## monoclinic HfO2, In_Hf, charge +1, spin 1, about C1 symmetry, nucleus: O with 3 Hf at 2.10 to 2.15 Å and 1 O at 2.32 Å, 5.04 Å from the atom with the most spin
DD-PBE0 on HSE06 geometries results
remark: a lower, rearranged state exists
isotropic ¹⁷O hyperfine constant A_iso: -23.7 MHz
¹⁷O anisotropic HFCC A_aniso (A∥ = A_iso + 2A_aniso): -27.0 MHz
CQ(¹⁷O): -5.17 MHz
spin density integrated over the atom's Voronoi cell: 0.332 electrons

## amorphous Si3N4 with 4.3×10¹⁴ cm⁻² NH2 and 4.3×10¹⁴ cm⁻² NH, MoO2Cl2 adsorbed on a full inhibitor layer of benzotriazole (bound by benzotriazole + NH2* → C6H4N3* + NH3; 3.4 per nm²), 1.16 nm² cell
transition-state theory on rev-vdW-DF2//r2SCAN+rVV10 results
remark: not checked against measurements; one patch of a glass that a learned potential made; the slab has a lower form; with estimated vibrations
log10 of the rate coefficient for molecular desorption in s⁻¹ at 250 °C: 12.1

## the gas-phase dissociative ionization e⁻ + ZrCl3(NSi2H6) → ZrCl3 + NSi2H6⁺ (rearranged) + 2 e⁻
ωB97M-V//ωB97X-D3(BJ) results
remark: not checked against measurements
thermodynamic threshold energy at 0 K: 10.33 eV

## a-InGaZnO4, O atom (bonded to 3 In and 1 Zn; 2.82 Å from the defect) at an O vacancy (charge 0; the missing O was bonded to 1 In and 2 Zn; nearest metals Zn at 1.9 Å, In at 1.9 Å, Zn at 2.3 Å, Ga at 2.8 Å and Ga at 3.0 Å)
LAK on r2SCAN geometries results
remark: such values missed their lab check; a learned potential made the glass
¹⁷O NMR quadrupolar coupling parameter C_Q: -2.63 MHz

## Si–O cleavage by H3PO4 at SiF2-O in the SiF2O(SiH2O)2 ring (strained-SiO2 cluster model, aqueous), 3 further explicit waters, etchant at 1 mol/L, associative path
r2SCAN-D4/SMD//B3LYP-D4 results
remark: this method missed its lab check
activation free energy at 25 °C (largest rise from the reactants or any earlier minimum): 42.3 kJ/mol
log10 of the per-bond transition state theory rate in s⁻¹ at 25 °C in 1 M etchant: 5.4

## H interstitial in 2:1:3 (In:Ga:Zn) amorphous In-Ga-Zn oxide, 162-atom sample no. 7
HISS results
remark: a learned potential made the glass; the activation energy is too high, to judge by measurements; the highest saddle's energy is only estimated
minimax barrier for long-range diffusion starting at the lowest-energy site, charge state +1: 1.29 eV

## pristine Mo(110), O atom (bonded to C, and to 3 Mo of the surface) of intact adsorbed acetic acid, coverage 0.89 per nm²
PBEsol ΔSCF on r2SCAN+rVV10 geometries results
remark: not checked against measurements
ΔBE(O 1s) vs. O bonded to C in AcOH(g) (adsorbate-free surface work function Φ added): -1.52 eV

## 2H-MoS2 (P63/mmc), I_S, with the pure elements as reservoirs
rev-vdW-DF2 with HSE06 band edges results
remark: not converged with the cell's size; not checked against measurements
formation energy with the Fermi level at midgap: 2.18 eV
preferred defect charge q with the electron chemical potential at mid-gap: 1 e